{"compound": "1T-ZrTe2", "system": "+1% uniaxial deformation along [11-20]", "method": "DFT (LDA)", "remark": "without LO-TO splitting", "top optical phonon [cm-1]": 222}
{"compound": "ordered GeS0.125Se0.375Te0.5", "space_group": "R-3m, No. 166", "method": "DFT (r2SCAN)", "remark": "doubtful: the gap is so narrow that the bands may be inverted", "mean electron mass [m_e]": 0.04}
{"compound": "Na3In3SeS5", "space_group": "P31m", "method": "DFT (PBEsol)", "mean electron mass [m_e]": 0.17}
{"compound": "ordered LaRuSi0.5Ge0.5", "space_group": "Imma, No. 74", "method": "hybrid DFT (HSE06)", "bulk modulus [GPa]": 70}
{"compound": "VWRhPd", "space_group": "Pmmm, No. 47", "method": "DFT (r2SCAN)", "energy of formation [eV/atom]": -0.15}
{"compound": "AlB2-type HfB2", "space_group": "P6/mmm", "system": "+2% uniaxial strain along [1-100]", "method": "hybrid DFT (HSE06)", "density of states within about 0.2 eV of the Fermi level [states/eV per atom]": 0.090, "energy relative to the unstrained cell [meV/atom]": 7.111, "uniaxial stress, positive in tension [GPa]": 11.44}
{"compound": "SnGe3Si2N8", "space_group": "R3m", "method": "PET-OMat-S (machine-learned potential)", "energy of formation [eV/atom]": -0.21}
{"compound": "RbAgC2", "space_group": "P4/mmm", "method": "hybrid DFT (HSE06)", "lowest optical phonon at the zone centre (negative if imaginary) [cm⁻¹]": 44.59}
{"compound": "K2Ba2GaBO6", "space_group": "Cm, No. 8", "method": "DFT (PBEsol)", "volume [Å³/atom]": 16.6}
{"compound": "ordered Rb2S0.5Se0.5", "space_group": "P4/mmm, No. 123", "method": "PET-OMat-S (machine-learned potential)", "lowest optical phonon at the zone centre (negative if imaginary) [cm⁻¹]": 42.13}
{"compound": "KB2BiO6", "space_group": "R-3, No. 148", "method": "DFT (r2SCAN)", "remark": "without LO-TO splitting", "top optical phonon [cm-1]": 1219}
{"compound": "Ga4Al2As3P3", "space_group": "P3m1, No. 156", "method": "DFT (r2SCAN)", "density [g/cm³]": 4.178, "mean distance to the nearest neighbour [Å]": 2.394, "lattice constant a [Å]": 3.921, "lattice constant c [Å]": 19.41, "mean distance from the As site to its 4 nearest neighbours [Å]": 2.433}
{"compound": "HfV3P2", "space_group": "I4mm", "system": "-1.5% biaxial strain in the (110) plane", "method": "hybrid DFT (HSE06)", "density of states within about 0.2 eV of the Fermi level [states/eV per atom]": 0.462, "energy relative to the unstrained cell [meV/atom]": 10.02, "mean in-plane stress, positive in tension [GPa]": -8.066}
{"compound": "Ti2GaO", "space_group": "R3m", "method": "RPA@r²SCAN", "energy of formation [eV/atom]": -1.55}
{"compound": "rutile TiO2", "space_group": "P42/mnm, No. 136", "system": "strained +3.6% in shear between [110] and [001]", "method": "DFT (LDA)", "calculated band gap [eV]": 1.75, "measured": "unstrained TiO2 (rutile, P42/mnm): band gap 3.0 eV"}
{"compound": "LaAgSb", "space_group": "P63/mmc, No. 194", "method": "N12", "volume [Å³/atom]": 25.4}